Formula	Theory	CBM of the second layer relative to the first layer [eV]	VBM of the first layer relative to the second layer [eV]	Computed energy gap of the first layer [eV]	Computed energy gap of the second layer [eV]
Al0.875Ga0.125As0.6875P0.3125/GaAs heterostructure on GaAs(001)	HSE06 + spin-orbit coupling	-0.002	-0.616	1.922	1.304
Al0.6875Ga0.3125As0.75Sb0.25/Al0.9375Ga0.0625As0.75Sb0.25 on GaAs(001)	HSE06 + spin-orbit coupling	-0.134	0.115	1.427	1.408